* bare Ir(111), surface Ir atom (bonded to 9 Ir, and to Cl of the adsorbate; 0.1 Å above the adsorbate-free surface's top heavy atom; one of 2 alike) beside intact adsorbed HfCl4, coverage 0.98 per nm²: PBEsol ΔSCF on r2SCAN+rVV10 geometries (remark: its lab check passed, but had no case like this) Ir 4f7/2 core-level binding energy (CLBE, Fermi-level reference, aligned to one measured peak) 60.58 eV, Ir 4f7/2 BE shift from the substrate signal -0.23 eV